Calculated properties

compound	space group	case	functional	remark	computed smallest valence-to-conduction band gap at the same k-point [eV]
KRbSeZn	F-43m	keeping the RbKZnTe lattice	AM05+U	-	1.667
Ag4Br5Cu	R3m	-	MS2	-	0.571
S5SeTiZr2	Cm	-0.75% (001) biaxial strain	DFT (LDA)	-	0.438
C10H8Br2F2Sb2Pt	P-1	+2% (100) biaxial strain	rVV10	doubtful: the gap is so narrow that the bands may be crossed or inverted	0.312